HSE06 run on an O vacancy holding one H in amorphous In-Ga-Zn oxide (In:Ga:Zn = 1:1:2), 24 sampled sites that can trap electrons, Fermi level at the conduction band minimum (remark: a learned potential made the glass; not checked against measurements) finished: share of sites whose stable charge is +1 = 100 %
HISS run on interstitial H in amorphous In-Ga oxide (In:Ga = 1:1), 32 sampled sites that can trap electrons, Fermi level at the conduction band minimum (remark: a learned potential made the glass) finished: share of sites whose stable charge is +1 = 97 %, share of sites whose stable charge is -1 = 3 %
HSE06 run on H interstitial in amorphous In-Ga-Zn-O (In:Ga:Zn = 1:1:4), E_F = E_C, 24 sampled sites capable of trapping electrons (remark: a learned potential made the glass) finished: share of sites whose stable charge is +1 = 96 %, share of sites whose stable charge is -1 = 4 %
DD-PBE0 run on interstitial H in amorphous In-Zn-O with an In/Zn atomic ratio of 1/3, E_F = E_C, 28 sampled sites capable of trapping electrons (remark: a learned potential made the glass) finished: share of sites whose stable charge is +1 = 100 %